When ZrSn₂S₂Se₄ (P3m1) is calculated with LDA (remark: doubtful: the gap is so narrow that the bands may be inverted), the directional harmonic mean hole mass ⟨1/m_h*⟩⁻¹ is 0.263 mₑ. We ran GFN1-xTB (tight binding) on SnGeSi4N8 (Pm) and found that its directional harmonic mean hole mass ⟨1/m_h*⟩⁻¹ is 2.092 mₑ. When ordered Ba₀.₂₅Sr₀.₇₅F₂ (R-3m) ((0001) biaxial strain, ε = -0.5%) is calculated with WC (remark: doubtful), the directional harmonic mean hole mass ⟨1/m_h*⟩⁻¹ is 2.886 mₑ. We ran PBE on ordered Mg₀.₅Zn₀.₅O (Cm) (+1.5% axial strain in the [010] direction) (remark: doubtful) and found that its directional harmonic mean hole mass ⟨1/m_h*⟩⁻¹ is 0.968 mₑ. When Li₆O₂ClBr (P4/mmm) ((001) biaxial strain, ε = +1%) is calculated with LDA (remark: doubtful), the directional harmonic mean hole mass ⟨1/m_h*⟩⁻¹ is 1.050 mₑ. We ran LDA on wurtzite gallium monophosphide (P6₃mc) ((10-10) biaxial strain, ε = +0.8%) and found that its directional harmonic mean hole mass ⟨1/m_h*⟩⁻¹ is 0.211 mₑ. When unstrained GaP (F-43m) is measured, the hole mass is 0.5 m_e (298 K). When Tl₂InI₃ (Cmmm) is calculated with WC, the directional harmonic mean hole mass ⟨1/m_h*⟩⁻¹ is 0.340 mₑ. We ran PBEsol on ordered In₀.₈Ga₀.₂P (Imm2) (-3.6% axial strain in the [001] direction) and found that its directional harmonic mean hole mass ⟨1/m_h*⟩⁻¹ is 0.139 mₑ, its ΔE vs. the undeformed cell is 5.976 meV atom⁻¹ and its uniaxial stress σ (positive in tension) is -2.077 GPa. When Sc₂Ge₂Te₅ (P-3m1) ((11-20) biaxial strain, ε = -0.5%) is calculated with r2SCAN+rVV10 (remark: doubtful), the directional harmonic mean hole mass ⟨1/m_h*⟩⁻¹ is 0.589 mₑ. When Cu₂InAlO₄ (C2/m) ((001) biaxial strain, ε = +1%) is calculated with r2SCAN (remark: doubtful), the directional harmonic mean hole mass ⟨1/m_h*⟩⁻¹ is 2.936 mₑ. We ran r2SCAN on Ge8SSe4Te3 (Pm) (+3% uniaxial strain along [010]) and found that its directional harmonic mean hole mass ⟨1/m_h*⟩⁻¹ is 0.274 mₑ. We ran PBE on ordered Mg₀.₅Cd₀.₅S (R-3m) (-1.6% axial strain in the [11-20] direction) and found that its directional harmonic mean hole mass ⟨1/m_h*⟩⁻¹ is 0.765 mₑ, its ΔE vs. the undeformed cell is 1.793 meV atom⁻¹ and its uniaxial stress σ (positive in tension) is -1.749 GPa. We ran PBE+D3(BJ) on Ga4TeSe3 (P3m1) (-0.5% uniaxial strain along [0001]) and found that its directional harmonic mean hole mass ⟨1/m_h*⟩⁻¹ is 0.131 mₑ. We ran r2SCAN on Sc2In3Al2N7 (R3m) (+1.5% uniaxial strain along [0001], other dimensions held) and found that its directional harmonic mean hole mass ⟨1/m_h*⟩⁻¹ is 0.607 mₑ, its ΔE vs. the undeformed cell is 3.184 meV atom⁻¹ and its uniaxial stress σ (positive in tension) is 6.551 GPa. When a sheet of In₃GaTe₂Se₂ (ΔL/L_0 = +2% along the in-plane direction orthogonal to a shortest lattice vector, other dimensions clamped) is calculated with PBE+D3, the directional harmonic mean hole mass ⟨1/m_h*⟩⁻¹ is 2.781 mₑ. When hafnium(IV) selenide (I-42d) is calculated with r2SCAN (remark: doubtful), the directional harmonic mean hole mass ⟨1/m_h*⟩⁻¹ is 2.112 mₑ.